gas-phase dissociation Si(OtBu)3 → Si(OtBu)2 + OtBu / r2SCAN-D4//ωB97X-D3(BJ) (remark: not checked against measurements) / energy required to break the bond at T = 0 K 3.08 eV